When orthorhombic Al2GaGe2RuSc3 in Amm2 is calculated with r2SCAN meta-GGA, the states at the Fermi level per eV per atom of its element (Sc 3d) is 0.41, the states at the Fermi level per eV per atom of its element (Ru 4d) is 0.20, the states at the Fermi level per eV per atom of its element (Ga 4s) is 0.014, the states at the Fermi level per eV per atom of its element (Ga 4p) is 0.11, the states at the Fermi level per eV per atom of its element (Al 3p) is 0.095 and the states at the Fermi level per eV per atom of its element (Ge 4s) is 0.004.

When rhombohedral F6MnSi in R-3 is calculated with r²SCAN+U, the elastic constant (C15) is -13.2 GPa.